Calculated properties

With RPBE//rev-vdW-DF2, we obtain for the reaction SiH3Cl* → SiH3* + Cl* on Si/Ti-terminated Ti5Si3(0001) (remark: not checked against measurements; its magnetic state may differ from rev-vdW-DF2's; the program warned about an electronic state) a reaction energy (each species adsorbed separately) of -1.33 eV.